Relaxed structures from a DFT study of Mn on La's site in La2O3 (P-3m1)

They can include metastable forms, forms that only their symmetry keeps from distorting, and reference structures, such as a clean host or a free molecule. Many lattices were held, and may come from another functional. Learned potentials proposed many of the starting structures, and made any amorphous part.

A supercell with the defect (47 La, 1 Mn and 72 O atoms, charge -1, net moment 5 μB), relaxed in HSE06:
120
Lattice="0 13.6321 0 11.8057 -6.816 0 0 -6.816 -12.254" pbc="T T T"
O 4.193 -6.966 -12.161
O 7.894 -6.841 -12.227
O 9.82 -3.429 -12.241
O 1.968 -3.078 -12.174
O 11.549 -0.148 -12.162
O 0.013 0.047 -12.248
O 3.921 0.046 -12.249
O 7.846 -0.025 -12.226
O 5.919 3.386 -12.241
La -0.001 -4.535 -10.784
La 3.936 -4.535 -10.784
La 1.969 5.71 -10.801
La 5.898 -7.951 -10.742
La 9.837 -7.951 -10.745
La 7.872 -4.569 -10.738
La 11.791 -4.531 -10.737
La 1.967 -1.125 -10.742
La 5.904 -1.136 -10.745
La 9.844 -1.135 -10.742
La 7.868 2.246 -10.738
La 3.951 2.285 -10.737
O 1.968 -5.653 -10.155
O 7.904 -9.13 -10.092
O 11.783 -9.083 -10.063
O 5.904 -5.656 -10.058
O 9.844 -5.685 -10.075
O 3.958 -2.267 -10.062
O 7.838 -2.313 -10.092
O 5.897 1.131 -10.075
O 1.968 1.203 -10.073
O 9.836 1.16 -10.058
O 0.026 4.531 -10.065
O 3.91 4.531 -10.064
O 1.968 5.736 -8.352
O 5.91 -7.95 -8.274
O 9.808 -7.959 -8.312
O 7.873 -4.559 -8.284
O 0.005 -4.543 -8.318
O 3.93 -4.544 -8.318
O 11.801 -4.544 -8.273
O 1.967 -1.11 -8.266
O 5.932 -1.144 -8.311
O 9.832 -1.135 -8.276
O 3.941 2.272 -8.272
O 7.868 2.257 -8.283
La 11.789 -9.077 -7.659
La 5.891 -5.673 -7.651
La 3.951 -2.261 -7.659
La 7.878 -2.292 -7.654
La 9.85 1.143 -7.651
La 1.968 1.158 -7.653
La 7.864 4.525 -7.654
La 0.032 4.564 -7.664
La 3.904 4.564 -7.664
La 1.967 7.979 -7.673
La 9.841 -5.701 -7.638
La 5.9 1.114 -7.638
O 11.705 -6.858 -6.175
O 4.034 -0.044 -6.176
O 1.966 3.531 -6.214
O 7.888 -6.822 -6.084
O 1.968 -3.401 -6.129
O 5.894 -3.407 -6.122
O 9.832 -3.423 -6.1
O 7.855 -0.006 -6.083
O 5.909 3.393 -6.098
O 9.847 3.41 -6.122
O 0.018 6.827 -6.121
O 3.916 6.827 -6.12
La 11.778 -4.527 -4.662
La 1.968 -1.148 -4.668
La 3.963 2.288 -4.661
La 9.827 -7.955 -4.623
La 7.882 -4.561 -4.593
La 3.937 -4.529 -4.6
La 5.914 -1.14 -4.623
La 9.842 -1.141 -4.599
La 7.859 2.256 -4.593
La 11.803 2.288 -4.6
La 1.968 5.706 -4.631
La 5.899 5.674 -4.599
O 1.968 1.149 -4.275
O 3.912 -2.251 -3.962
O 0.005 4.525 -3.965
O 3.93 4.524 -3.965
O 1.967 7.983 -3.956
O 0.024 11.382 -3.962
O 9.865 -5.671 -3.947
O 7.886 -2.289 -3.95
O 5.875 1.144 -3.947
O 9.841 1.134 -3.947
O 7.854 4.527 -3.95
O 5.899 7.95 -3.947
O 7.895 -4.564 -2.153
O 9.861 -1.151 -2.159
O 5.926 -1.15 -2.205
O 1.969 -0.931 -2.194
O 0.168 2.182 -2.189
O 3.766 2.18 -2.188
O 7.844 2.251 -2.153
O 11.804 2.308 -2.168
O 1.968 5.715 -2.221
O 5.879 5.664 -2.16
O 9.815 5.666 -2.205
O 3.937 9.124 -2.168
Mn 1.966 1.143 -2.128
La 9.924 -5.698 -1.52
La 7.881 -2.283 -1.523
La 3.907 -2.192 -1.528
La 5.816 1.117 -1.52
La 9.846 1.138 -1.513
La 0.061 4.491 -1.529
La 3.873 4.49 -1.528
La 7.86 4.533 -1.524
La 1.968 7.974 -1.525
La 5.895 7.953 -1.513
La 0.029 11.441 -1.528
O 1.968 10.34 -0.064
O 9.936 -3.463 -0.045
O 5.807 3.355 -0.043
